Q: What does r2SCAN+SOC give for Zr4NbV3W4 (P2/m) (remark: doubtful: it includes the strain energy of another functional's geometry)?
A: The mixing enthalpy with respect to Imma ZrNbW and Imma ZrVW is 2.48 meV per atom.